Computed values

With DFT-HSE06, we obtain for orthorhombic ordered Mg0.75Cd0.25Se (No. 31) a calculated minimum vertical gap between the valence and conduction bands of 3.14 eV and a calculated fundamental gap including spin–orbit effects of 3.00 eV.